First-principles data

[r²SCAN, against HSE06's band edges] BaPbSe2 (space group C2/c), K on Ba's site: defect's acceptor level, above the valence-band top = 0.20 eV, defect's deepest level, from the nearer band edge = 0.20 eV, peak of the defect's emission = 1.60 eV, defect's classical barrier to capture = 1.48 eV
[r²SCAN] cubic Ti-Fe-Pd compound Ti2FePd(110) surface (space group Fm-3m): work function = 4.17 eV
[r²SCAN] orthorhombic Y-Ru-Sn compound Y2Ru2Sn(001) surface (space group Immm): adsorption energy of whole CH4 in r2SCAN = -0.15 eV
[r²SCAN+rVV10] monoclinic Ba3GeI2 (space group C2/m): density = 4.70 g/cm³, energy above competing phases = -38 meV/atom, cohesive energy = 3.71 eV/atom